Compound  Symmetry  System  Method  Remark  Result
CoSi2 (cobalt disilicide)  -  slab cut parallel to the (111) plane, about 12 Å thick, with Cu for the outermost Si  PBEsol  -  density of states within about 0.2 eV of the Fermi level 0.457 states/eV per atom
CaV2O6 (calcium metavanadate)  C2/m  (110) facet, 10.4 Å film  PBE  -  surface energy 0.42 J/m²
Mg2PbS3O12  P63/m  -  r²SCAN  -  density 3.916 g/cm³; mean distance to the nearest neighbour 1.590 Å; lattice constant a 8.368 Å; lattice constant c 7.608 Å; mean distance from Pb to its 6 nearest neighbours 2.526 Å
W3MoS8  Pmm2  neutral Mo-on-W antisite (site 1 of 3), 24-atom cell, from the pure elements  PBE+D3(BJ)  -  formation energy -0.16 eV
NiPd  -  slab cut parallel to the (110) plane, about 9 Å thick ({100} on the underlying cubic axes), with Ru for the outermost Pd  PBEsol  -  net magnetic moment 0.81 μB per atom
W2NbTaO8  Cmm2  (010) facet, 7.0 Å film  PBE  -  work function 5.02 eV
ZrHfGe2O8  C2  Ga_Ge defect (site 1 of 2), 1 in 4  r²SCAN  -  lattice constant a 6.915 Å; lattice constant b 10.52 Å; lattice constant c 4.889 Å; mean distance from the doped site to its 4 nearest neighbours 1.860 Å; change in volume per atom 0.912 %
alpha-calcium pentafluoroaluminate  C2/c  Ge_Al defect, 1 in 4  PBEsol  doubtful: it includes the strain energy of another functional's geometry  substitution energy 6.42 eV